At the HSE06 level, the (S_Si–Cl_i) defect complex in diamond cubic Si (space group Fd-3m) (charge 0, spin 1/2, about Cs symmetry, nucleus: Si with 4 Si at 2.34 to 2.36 Å, 3.44 Å from the atom with the most spin, mean of 2 alike) shows a net spin within the atom's Voronoi cell of 0.021 electrons, a PAW-sphere s spin population of the atom of 0.003 electrons, a local p-channel spin population (PAW-sphere projection) of -0.001 electrons and a d-orbital spin population in the atom's PAW sphere of 0.003 electrons.